Calculated properties

## ordered Sc0.5Al0.5N (space group P4/mmm)
PBEsol results
remark: doubtful
mixing enthalpy with respect to Fm-3m ScN and Fm-3m AlN: 176.4 meV/atom